First-principles data

Formula  Case  Functional  Remark  Ga 2p3/2 binding energy shift relative to the substrate peak [eV]  Ga 2p3/2 core-level shift excluding final-state screening, relative to the same line of the substrate [eV]  Core-hole screening contribution to the Ga 2p3/2 BE shift relative to the substrate signal [eV]
hydroxylated β-Ga2O3(010) (5.8 terminal OH/nm², 5.8 bridging OH/nm²)  surface Ga atom (bonded to 5 O, and to O of the adsorbate; 1.8 Å below the adsorbate-free surface's top heavy atom) beside intact adsorbed MeOH, coverage 0.73 × 10¹⁴ cm⁻²  r2SCAN ΔSCF on r2SCAN+rVV10 geometries  its lab check passed, but had no case like this  0.09  -0.17  0.26